DFT results

Crystal  Space group  Case  Method  Result
orthorhombic BaSrTiPbO6  Pmm2, no. 25  -  HSEsol  theoretical band gap 2.68 eV
tetragonal BaFe2Ta2O9  I4/mmm, no. 139  -  r2SCAN  magnetic moment 0.00 μB per atom
orthorhombic CoGeH3  Cmcm, no. 63  P = 4 GPa  rVV10  volume 8.7 Å³ per atom
rhombohedral ordered CoGe0.25Si0.75  R3, no. 146  P = 1.5 GPa  GFN1-xTB (tight binding)  lowest optical phonon at the zone centre (negative if imaginary) 145.0 cm⁻¹
cubic Co3InN  Pm-3m, no. 221  -  HSE06  largest spin moment on one atom 1.112 μB
monoclinic PdNi3Si4  Pm, no. 6  -1.2% uniaxial strain parallel to [001]  r2SCAN  density of states within about 0.2 eV of the Fermi level 0.242 states/eV per atom; energy relative to the unstrained cell 1.006 meV/atom; uniaxial stress, positive in tension -2.020 GPa
Zr10Al7  P-31m  -  PBEsol  density 5.378 g/cm³; mean distance to the nearest neighbour 2.803 Å; lattice constant a 8.297 Å; lattice constant c 5.704 Å; mean distance from the Al site to its first shell of neighbours 3.046 Å
tetragonal HgZnSiS4  I-4, no. 82  -  PBE  lowest optical phonon at the zone centre (negative if imaginary) 47.54 cm⁻¹; mean electronic relative permittivity 6.200